## monoclinic GeO4Si (space group P21/c)
DFT (PBEsol) results
lowest zone-center optical phonon frequency (negative if imaginary): 168.3 cm^-1
mean clamped-ion dielectric constant: 4.768
direction-averaged n(0): 2.184